According to DFT (r2SCAN), MnFePt2 (space group P4/mmm) has a d ln M/d ln V of 0.45 and a bulk modulus B of 194 GPa.

According to DFT (r2SCAN), hexagonal MnFeP (space group P-62m) has a d ln M/d ln V of 0.60 and a bulk modulus B of 187 GPa.

According to DFT (r2SCAN), Zr9Co7In14 (space group Fm-3m) has a d ln M/d ln V of 5.55 and a bulk modulus B of 106 GPa.

At the DFT (r2SCAN) level, Y2MnGa6 (space group Fm-3m) shows a d ln M/d ln V of 1.12 and a bulk modulus B of 82.6 GPa.

According to DFT (r2SCAN), Sc4Bi2N (space group I4/mmm) has a d ln M/d ln V of 2.38 and a bulk modulus B of 78.2 GPa.

At the DFT (r2SCAN) level, CaLa2Mg5 (space group I4/mmm) shows a d ln M/d ln V of 3.08 and a bulk modulus B of 31.7 GPa.

According to DFT (r2SCAN), LaFeSn (space group P4/nmm) has a d ln M/d ln V of 0.40 and a bulk modulus B of 60.9 GPa.

At the r2SCAN+U level, AgNi2IrO6 (space group R3) shows a d ln M/d ln V of 1.20 and a bulk modulus B of 152 GPa.

At the DFT (r2SCAN) level, La3Co7Zn2 (space group R-3m) shows a d ln M/d ln V of 1.05 and a bulk modulus B of 88.3 GPa.

At the DFT (r2SCAN) level, Y3FeSi3 (space group C2/m) shows a d ln M/d ln V of 0.91 and a bulk modulus B of 91.8 GPa.

According to DFT (r2SCAN), Cu3MnTe2S2 (space group Cmm2) has a d ln M/d ln V of -0.26 and a bulk modulus B of 33.6 GPa.

At the DFT (r2SCAN) level, Ho6Mn23 (space group Fm-3m) (remark: 4f moments left out) shows a d ln M/d ln V of 0.63 and a bulk modulus B of 69.0 GPa.

According to DFT (r2SCAN), Sr2ZnRuO6 (space group C2/m) has a d ln M/d ln V of 0.06 and a bulk modulus B of 149 GPa.

At the r2SCAN+rVV10 level, Mn2CrS6 (space group C2/m) shows a d ln M/d ln V of 0.37 and a bulk modulus B of 35.8 GPa.

At the DFT (r2SCAN) level, SrNi2Rh (space group R-3m) shows a d ln M/d ln V of 8.26 and a bulk modulus B of 74.2 GPa.

According to DFT (r2SCAN), V6CrNi (space group Cmmm) has a d ln M/d ln V of 34.0 and a bulk modulus B of 198 GPa.

At the DFT (r2SCAN) level, Mo2FeB2 (space group P4/mbm) shows a d ln M/d ln V of 1.29 and a bulk modulus B of 286 GPa.

At the DFT (r2SCAN) level, Y2ScAu2 (space group P4/mbm) shows a d ln M/d ln V of 1.78 and a bulk modulus B of 83.3 GPa.

According to DFT (r2SCAN), NiPt3Cu2 (space group P4/mmm) has a d ln M/d ln V of 0.42 and a bulk modulus B of 219 GPa.

At the DFT (r2SCAN) level, Ag2MnAsS4 (space group I-4) shows a d ln M/d ln V of 0.42 and a bulk modulus B of 57.3 GPa.

According to DFT (r2SCAN), AgPdSnS4 (space group Imma) has a d ln M/d ln V of 3.94 and a bulk modulus B of 80.5 GPa.

According to DFT (r2SCAN), Ni (space group P63/mmc) has a d ln M/d ln V of 0.54 and a bulk modulus B of 199 GPa. When Ni (phase not stated) is measured, the bulk modulus is 183.6 GPa (single crystal, 300 K, cubic, derived from single-crystal elastic constants).

At the DFT (r2SCAN) level, Ba8In2Si (space group C2/m) shows a d ln M/d ln V of 1.39 and a bulk modulus B of 15.0 GPa.

According to DFT (r2SCAN), CrRh3Zn2 (space group Cmmm) has a d ln M/d ln V of 1.16 and a bulk modulus B of 200 GPa.